Calculated properties

| crystal | space group | system | method | elastic-constant Debye temperature T$_{D}$ [K] |
|---|---|---|---|---|
| Sc$_{2}$RuNi | P4/mmm | - | DFT (PBEsol) | 415.5 |
| Li$_{2}$Ga$_{2}$SiS$_{6}$ | Cc | on the lattice of Li2In2SiS6 | r2SCAN meta-GGA | 328.2 |
| TiCuAl$_{2}$ | P4/mmm | - | DFT (PBEsol) | 530.9 |
| Ba$_{4}$SbTe$_{2}$I | I4/mmm | - | r2SCAN meta-GGA | 168.3 |
| Hf$_{3}$Fe | P4/mmm | - | MACE-MPA-0 (machine-learned potential) | 222.3 |
| Mg2SnTe4 | I-42m | - | BLYP+D3(BJ) | 162.6 |
| LaPdCuZn | R3m | - | DFT (PBEsol) | 244.8 |
| Sr$_{2}$Ca$_{3}$Ni$_{2}$ | C2/m | - | HSE06 hybrid DFT | 203.7 |
| TiNi$_{2}$Ga | P4/mmm | - | HSEsol | 419.8 |
| AlB$_{4}$P$_{4}$Sb | Imm2 | - | MACE-MPA-0 (machine-learned potential) | 524.7 |
| YbIn2O4 | C2/m | - | PET-OMat-S (machine-learned potential) | 312.7 |
| IrAsF$_{6}$ | R$\bar{3}$ | - | r2SCAN meta-GGA | 272.0 |